Ag₉InSb₂ (P-6m2)
functional: PBE
density of states within about 0.4 eV of the Fermi level: 0.325 states/eV per atom

pre-perovskite PbTiO3 (I4/m), -2.25% biaxial strain in the (110) plane, other dimensions held
functional: r²SCAN
hole mass (harmonic mean over directions): 1.298 m_e